interstitial H2O (molecular or as 2 OH) in a-In-Ga-Zn-O with In:Ga:Zn = 4:2:3, mean over sites beside voids, Fermi level at the conduction band minimum, against water vapour by HISS (remark: a learned potential made the glass; not checked against measurements, and a related check on crystals missed; without dispersion) => formation energy (charge 0, as two hydroxyls) -0.98 eV, formation energy (charge 0, as a whole molecule) -0.39 eV
oxygen interstitial (O_i) in a-In-Ga-Zn-O with In:Ga:Zn = 5:1:6, at a site where it rests at charge 0 as a peroxide ion, with O bonded to Zn at 2.15 Å, In at 2.26 Å, Zn at 2.45 Å, and O bonded to Zn at 2.01 Å, In at 2.23 Å, Ga at 2.32 Å, Fermi level at the conduction band minimum, against ½O2 by HSE06 (remark: a learned potential made the glass; not checked against measurements, and a related check on crystals missed; a single hole may be bound too weakly; one site in one model; includes a lasting rearrangement of the glass) => defect formation energy, q = -1 1.00 eV
SiF adsorbed on Mo(110) precovered with 10.7 O per nm², 1.12 nm² cell by RPBE//rev-vdW-DF2 (remark: the same calculation in rev-vdW-DF2 missed its lab check on clean surfaces; the layer has a lower arrangement that the search missed) => energy of formation from HF(g), SiH4(g) and H2(g) -1.55 eV, adsorption energy difference from the bare surface (positive if weaker) 0.71 eV
oxygen interstitial (O_i) in a-In-Ga-Zn-O with In:Ga:Zn = 1:1:4, at a site where it rests at charge 0 as a peroxide ion, with O bonded to Zn at 2.00 Å, In at 2.23 Å, and O bonded to Zn at 1.97 Å, Zn at 1.98 Å, Fermi level at the conduction band minimum, against ½O2 by HSE06 (relaxed in HSE06) (remark: a learned potential made the glass; not checked against measurements, and a related check on crystals missed; one site in one model) => defect formation energy, q = 0 0.74 eV
N_O defect in amorphous InGaZnO4, original site bonds O–Ga 1.89 Å, O–Zn 1.95 Å, O–In 2.12 Å, EF = E_CBM, chemical potentials from ½N2 and ½O2 by DD-PBE0 (remark: a learned potential made the glass; not checked against measurements, and a related check on crystals missed; one site in one model; includes a lasting rearrangement of the glass) => defect formation energy, q = +1 6.12 eV
WBr adsorbed on Si-terminated tetragonal WSi2(112) by rev-vdW-DF2 (remark: this method missed its lab check) => ΔEf (vs. W(s), HBr(g), H2(g)) -1.14 eV
CH2C(CH2)NC(CH2)N adsorbate on Ni-terminated δ-Ni2Si(100) (lattice axes b < a < c) by r2SCAN+rVV10//rev-vdW-DF2 (remark: the same calculation in rev-vdW-DF2 missed its lab check) => energy of formation from CH4(g), NH3(g) and H2(g) 6.88 eV
oxygen interstitial (O_i) in a-In-Ga-Zn-O with In:Ga:Zn = 1:3:2, at a site where it rests at charge 0 as a peroxide ion, with O bonded to Zn at 1.98 Å, Zn at 2.07 Å, and O bonded to Ga at 1.85 Å, Ga at 2.13 Å, Fermi level at the conduction band minimum, against ½O2 by HSE06 (remark: a learned potential made the glass; not checked against measurements, and a related check on crystals missed; one site in one model) => defect formation energy, q = 0 0.99 eV
N adatom on Si-terminated NiSi2(111) by optB88-vdW//rev-vdW-DF2 (remark: the same calculation in rev-vdW-DF2 missed its lab check) => formation energy with NH3(g) and H2(g) as reference states 1.19 eV
HCO on the Ru/Si-terminated CsCl-type RuSi(110) surface by rev-vdW-DF2 (remark: this method missed its lab check) => energy of formation from CH4(g), H2O(g) and H2(g) 1.70 eV
SiCH3 adsorbed on Co/Si-terminated CoSi2(110) by RPBE//rev-vdW-DF2 (remark: the same calculation in rev-vdW-DF2 missed its lab check) => energy of formation from CH4(g), SiH4(g) and H2(g) -0.29 eV
Ti(cyclo[CCHCHCHCH])Cp adsorbed on Si-terminated C54-TiSi2(111) by RPBE//rev-vdW-DF2 (remark: the same calculation in rev-vdW-DF2 missed its lab check) => ΔEf (vs. Ti(s), CH4(g), H2(g)) 11.69 eV